{"formula": "CaMn(CO₃)₂", "sg": "R3̄", "case": "point defect V_Mn×, Mn-rich", "xc": "r²SCAN+U", "formation energy [eV]": 5.3}